crystal; symmetry; method; avg. NN distance at the Ga site (7 neighbors) [angstrom]
monoclinic GaCoNb2S2; Pm; PBE; 2.611